Calculated properties

At the r²SCAN level, a Ga atom (bonded to 4 O; 3.98 Å from the defect) at interstitial H (charge -1; as H on metal; nearest metals Ga at 1.6 Å, Zn at 1.8 Å, Ga at 2.9 Å, Ga at 3.2 Å and In at 3.4 Å) in amorphous 3:2:1 indium-gallium-zinc oxide (remark: not checked against measurements; a learned potential made the glass; usually not the lowest form at this charge; without the cell's charged background, about 0.2 eV higher per unit of positive charge; with the core hole its sign may differ) shows an initial-state Ga 1s binding-energy shift (relative to its element's mean in the defect-free film) of 0.02 eV and an initial-state Ga 1s binding-energy shift (relative to the same atom without the defect) of -0.04 eV.
According to r²SCAN, a Ga atom (neighbours O at 1.83, 1.88, 1.89 and 1.91 Å; nearest metal Ga at 3.00 Å; 2.52 Å from the defect) at an O vacancy (charge +2; the missing O was bonded to 3 Ga; nearest metals Ga at 2.2 Å, Ga at 2.5 Å, Ga at 2.6 Å, Ga at 3.1 Å and Zn at 3.1 Å) in amorphous Ga-Zn-O with Ga:Zn = 5:1 (remark: not checked against measurements; a learned potential made the glass; without the cell's charged background, about 0.2 eV higher per unit of positive charge; with the core hole its sign may differ) has an initial-state Ga 1s binding-energy shift (relative to its element's mean in the defect-free film) of 0.69 eV and an initial-state Ga 1s binding-energy shift (relative to the same atom without the defect) of 0.75 eV.
At the r²SCAN level, a Ga atom (bonded to 4 O; 3.09 Å from the defect) at an O vacancy (charge 0; the missing O was bonded to 3 Ga; nearest metals Ga at 1.6 Å, Ga at 1.8 Å, Ga at 2.1 Å, Ga at 3.1 Å and Ga at 3.3 Å) in Ga$_{2}$O$_{3}$ with an amorphous structure (remark: not checked against measurements; a learned potential made the glass; with the core hole its sign may differ) shows an initial-state Ga 1s binding-energy shift (relative to its element's mean in the defect-free film) of 0.34 eV and an initial-state Ga 1s binding-energy shift (relative to the same atom without the defect) of 0.14 eV.
According to r²SCAN, a Ga atom (bonded to 4 O; 2.57 Å from the defect) at interstitial H (charge -1; as a hydroxyl; nearest metals Ga at 2.6 Å, In at 2.7 Å, Ga at 2.8 Å, Ga at 2.9 Å and Ga at 3.2 Å) in amorphous In-Ga oxide (In:Ga = 1:5) (remark: not checked against measurements; a learned potential made the glass; metals trap two of the electrons, and in HSE06 such forms are almost never as stable as charge +1; includes a lasting rearrangement of the glass; without the cell's charged background, about 0.2 eV higher per unit of positive charge; with the core hole its sign may differ) has an initial-state Ga 1s binding-energy shift (relative to its element's mean in the defect-free film) of 0.37 eV and an initial-state Ga 1s binding-energy shift (relative to the same atom without the defect) of 0.07 eV.